First-principles data

crystal; symmetry; theory; net magnetization [μB per atom]
La2TlKSe4; #10; r2SCAN+rVV10; 0.00